DFT results

1. Sr$_{2}$PtCuGa$_{4}$ in Amm2, orthorhombic: r2SCAN ρλ along the worst axis 20.7 ×10⁻¹⁶ Ω m²
2. LaAuGa$_{2}$ in Cmcm, orthorhombic: r2SCAN ρλ along the worst axis 30.7 ×10⁻¹⁶ Ω m²
3. Ca$_{2}$Au$_{7}$ in Cmcm, orthorhombic: r2SCAN ρλ along the worst axis 20.6 ×10⁻¹⁶ Ω m²
4. Y$_{5}$CuAl$_{4}$ in P4/mmm, tetragonal: r2SCAN ρλ along the worst axis 42.9 ×10⁻¹⁶ Ω m²
5. Sm$_{2}$CdGe$_{2}$ in P4/mbm, tetragonal: r2SCAN ρλ along the worst axis 42.1 ×10⁻¹⁶ Ω m²
6. Hf$_{2}$SbAs in P6$_{3}$/mmc, hexagonal: r2SCAN ρλ along the worst axis 50.4 ×10⁻¹⁶ Ω m²
7. La$_{4}$GeAsS$_{2}$ in P2/m, monoclinic: r2SCAN+rVV10 ρλ along the worst axis 30.6 ×10⁻¹⁶ Ω m²
8. Sc$_{3}$Ru in Pnma, orthorhombic: r2SCAN ρλ along the worst axis 46.2 ×10⁻¹⁶ Ω m²
9. Sc2NbGa3 in Cmmm: r2SCAN ρλ along the worst axis 24.5 ×10⁻¹⁶ Ω m²
10. NiRh$_{4}$Ir$_{7}$ in P-1, triclinic: r2SCAN ρλ along the worst axis 10.4 ×10⁻¹⁶ Ω m², spin polarisation of the current -17 %
11. FeRh4Ge2 in R-3m: r2SCAN ρλ along the worst axis 24.5 ×10⁻¹⁶ Ω m², spin polarisation of the current 72 %
12. NdCr$_{2}$Si$_{2}$ in I4/mmm, tetragonal: r2SCAN ρλ along the worst axis 26.7 ×10⁻¹⁶ Ω m²
13. Nb$_{4}$Ru$_{5}$Ir in P-1, triclinic: r2SCAN ρλ along the worst axis 18.6 ×10⁻¹⁶ Ω m²
14. Sc$_{2}$GaAl in Pmma, orthorhombic: r2SCAN ρλ along the worst axis 21.3 ×10⁻¹⁶ Ω m²
15. TaVP in P-62m, hexagonal: r2SCAN ρλ along the worst axis 37.5 ×10⁻¹⁶ Ω m²
16. Ti$_{2}$RhSi$_{2}$ in P4/mbm, tetragonal: r2SCAN ρλ along the worst axis 58.8 ×10⁻¹⁶ Ω m²
17. Cu$_{2}$Fe$_{3}$Ti(PO$_{4}$)$_{6}$ in P1, triclinic: r2SCAN+U ρλ along the worst axis 545 ×10⁻¹⁶ Ω m², spin polarisation of the current 20 %
18. Y$_{2}$Au$_{4}$ZnGa$_{3}$ in P-4m2, tetragonal: r2SCAN ρλ along the worst axis 20.9 ×10⁻¹⁶ Ω m²
19. YFe$_{6}$Sn$_{6}$ in P6/mmm, hexagonal: r2SCAN ρλ along the worst axis 28.1 ×10⁻¹⁶ Ω m²
20. LaRh$_{2}$Sn$_{2}$ in I4/mmm, tetragonal: r2SCAN ρλ along the worst axis 21.9 ×10⁻¹⁶ Ω m²
21. LaZn$_{4}$ in Cmcm, orthorhombic: r2SCAN ρλ along the worst axis 19.8 ×10⁻¹⁶ Ω m²
22. SrMg6Ga2 in P4/mmm: r2SCAN ρλ along the worst axis 16.8 ×10⁻¹⁶ Ω m²
23. Zr$_{3}$Co$_{2}$IrGa$_{3}$ in P-62m, hexagonal: r2SCAN ρλ along the worst axis 26.1 ×10⁻¹⁶ Ω m²
24. BaPt$_{2}$P$_{2}$ in I4/mmm, tetragonal: r2SCAN ρλ along the worst axis 18.8 ×10⁻¹⁶ Ω m²